InSn3 in I4/mmm, (100) surface, 4.7 Å film
functional: HSE
remark: doubtful
workfunction: 4.5 eV